Computed values

| Compound | Symmetry | Case | Method | Remark | Result |
|---|---|---|---|---|---|
| Y2GaInN4 | No. 65 | - | hybrid DFT (HSE06) | doubtful: the cell's symmetry or starting geometry may have kept it from a lower structure | calculated smallest direct gap 1.524 eV |
| Bi4SSe5 | C2/m | - | mTASK | - | calculated smallest direct gap 1.085 eV |
| CdGaAlSe2TeS | No. 1 | on the lattice of MgGaAlSe2TeS | TPSSh | - | calculated smallest direct gap 2.275 eV |
| Sr2CuO2I | R-3m | - | GW (G0W0@r2SCAN) | - | calculated smallest direct gap 3.690 eV |
| Bi2MoO6 | Aea2 | - | hybrid DFT (HSE06) | - | calculated smallest direct gap 3.127 eV |
| C6H9BF3NO | P21/c | - | RS-DDH | - | calculated smallest direct gap 6.780 eV |
| GeSi5 | No. 21 | - | evGW0@r2SCAN | - | calculated smallest direct gap 1.167 eV |
| C3F6 | P-1 | - | DD-r2SCANH | - | calculated smallest direct gap 10.14 eV |
| In4Ga3P3As4 | No. 160 | at 4.5 GPa | hybrid DFT (HSE06) | - | calculated smallest direct gap 1.010 eV |
| C12H28NiP2Se4 | No. 14 | at 6 GPa | hybrid DFT (HSE06) | - | calculated smallest direct gap 3.004 eV |
| AgCuHgHfS4 | I-4 | - | CAM-B3LYP | - | calculated smallest direct gap 4.612 eV |
| Li3N | P6/mmm | -1% biaxial strain in the (0001) plane | DFT (PBEsol) | - | calculated smallest direct gap 1.307 eV |
| Sc2SnGeO5 | No. 156 | - | B3PW91 | - | calculated smallest direct gap 0.884 eV |
| Ge5Si2 | R3m | at 1.5 GPa | DFT (PBEsol) | - | calculated smallest direct gap 0.406 eV |
| Al6Si5 | No. 167 | +1% uniaxial strain along [0001] | hybrid DFT (HSE06) | - | calculated smallest direct gap 1.311 eV; hole mass (harmonic mean over directions) 0.353 m_e; energy relative to the unstrained cell 0.950 meV/atom; uniaxial stress, positive in tension 1.617 GPa |
| In7GaSe4S4 | No. 156 | +0.75% uniaxial strain along [0001] | r2SCAN+D3(BJ) | - | calculated smallest direct gap 1.026 eV |